Computed values

Compound & Case & Method & Remark & Initial-state ΔBE(Zn 1s) vs. the Zn mean in the defect-free film [eV] & Change in the atom's initial-state Zn 1s binding energy on introducing the defect [eV] \\
\hline
amorphous InGaZnO4 & Zn atom (bonded to 5 O; 3.62 Å from the defect) at an O vacancy (charge +2; the missing O was bonded to 3 In and 1 Ga; nearest metals In at 2.2 Å, Ga at 2.4 Å, In at 2.4 Å, In at 2.6 Å and Ga at 3.4 Å) & r²SCAN & not checked against measurements; a learned potential made the glass; without the cell's charged background, about 0.2 eV higher per unit of positive charge; with the core hole its sign may differ & 0.28 & 0.35 \\